First-principles data

4H-SiC [P63mc], interstitial B, 4H polytype, charge +1; r2SCAN meta-GGA; smallest eigenvalue of the on-site force-constant matrix of B 11.5 eV/Å²; on-site force constant of B along the intermediate principal axis 12.4 eV/Å²; maximum principal value of the onsite force-constant tensor Φii of the boron atom 12.4 eV/Å²
zinc-blende GeSi, B(Si) center, ordered structure, -1 charge state; DFT (PBEsol); diagonal element of the isotropic on-site force-constant matrix of B 11.7 eV/Å²
β-trisilicon tetranitride, B(i) center, q = +1; r2SCAN meta-GGA; smallest eigenvalue of the on-site force-constant matrix of B 9.1 eV/Å²; on-site force constant of B along the intermediate principal axis 22.3 eV/Å²; maximum principal value of the onsite force-constant tensor Φii of the boron atom 40.9 eV/Å²
zinc-blende gallium monophosphide, B(Ga) center, neutral charge state; HSE06 hybrid DFT; diagonal element of the isotropic on-site force-constant matrix of B 11.7 eV/Å²